| crystal | symmetry | functional | result |
|---|---|---|---|
| orthorhombic CoVB | Pmma | r²SCAN | worst-axis resistivity scaling figure of merit ρ_0 × λ 43.8 ×10⁻¹⁶ Ω m²; degree of spin polarization of the current 11 % |
| tetragonal Ag2MgY3 | P4/mmm | r²SCAN | worst-axis resistivity scaling figure of merit ρ_0 × λ 16.0 ×10⁻¹⁶ Ω m² |
| tetragonal In4Ca9H | I4/m | r²SCAN | worst-axis resistivity scaling figure of merit ρ_0 × λ 46.4 ×10⁻¹⁶ Ω m² |
| SrMgRhSn2 | P4/nmm | r²SCAN | worst-axis resistivity scaling figure of merit ρ_0 × λ 28.4 ×10⁻¹⁶ Ω m² |
| rhombohedral Ga3Rh4Ni | R-3m | r²SCAN | worst-axis resistivity scaling figure of merit ρ_0 × λ 25.5 ×10⁻¹⁶ Ω m²; degree of spin polarization of the current 53 % |
| orthorhombic Cu4Ca3Ge4 | Immm | r²SCAN | worst-axis resistivity scaling figure of merit ρ_0 × λ 22.8 ×10⁻¹⁶ Ω m² |
| orthorhombic ZnPtNb2 | Pmmm | r²SCAN | worst-axis resistivity scaling figure of merit ρ_0 × λ 13.1 ×10⁻¹⁶ Ω m² |
| orthorhombic Bi3Rh2La | Pmc2_1 | r²SCAN | worst-axis resistivity scaling figure of merit ρ_0 × λ 28.4 ×10⁻¹⁶ Ω m² |
| orthorhombic Mo4P3 | Pnma | r²SCAN | worst-axis resistivity scaling figure of merit ρ_0 × λ 65.2 ×10⁻¹⁶ Ω m² |
| orthorhombic InHg2Cl | Cmcm | r2SCAN+rVV10 | worst-axis resistivity scaling figure of merit ρ_0 × λ 308 ×10⁻¹⁶ Ω m² |
| monoclinic Ir2CrNa2S6 | C2/m | r²SCAN | worst-axis resistivity scaling figure of merit ρ_0 × λ 81.7 ×10⁻¹⁶ Ω m²; degree of spin polarization of the current 76 % |
| orthorhombic PtZr | Pnma | r²SCAN | worst-axis resistivity scaling figure of merit ρ_0 × λ 21.6 ×10⁻¹⁶ Ω m² |
| orthorhombic Am2CuRbS4 | Cmcm | r²SCAN | worst-axis resistivity scaling figure of merit ρ_0 × λ 98.1 ×10⁻¹⁶ Ω m²; degree of spin polarization of the current 100 % |
| trigonal MnSrSbO6 | P312 | r2SCAN+U | worst-axis resistivity scaling figure of merit ρ_0 × λ 99.1 ×10⁻¹⁶ Ω m²; degree of spin polarization of the current 100 % |
| tetragonal PdIrY2C | P4/mmm | r²SCAN | worst-axis resistivity scaling figure of merit ρ_0 × λ 22.7 ×10⁻¹⁶ Ω m² |
| hexagonal Al2Ba | P6/mmm | r²SCAN | worst-axis resistivity scaling figure of merit ρ_0 × λ 75.9 ×10⁻¹⁶ Ω m² |